AlIrRuTi in P4mm, -1.5% axial strain in the [001] direction
functional: HSE03
calculated band gap: 0.0 eV